With PBEsol, we obtain for Ga5Sn2 in C2/m a mean distance between the gallium site and the 12 closest atoms of 3.105 angstrom.
With r2SCAN, we obtain for Mn16GaGe in C2/m, monoclinic a mean distance between the gallium site and the 12 closest atoms of 2.568 angstrom.